compound, symmetry, case, method, volume per atom [Å³/atom]
trigonal C₂SiTi, #156, "P3m1 ordering, 12% unlike pairs", PET-OMAD-S (machine-learned potential), 11.6